DFT results

At the DFT-PBEsol level, tetragonal cerium osmium silicide (CeOs2Si2) (space group #139) shows a formation enthalpy of -0.71 eV/atom.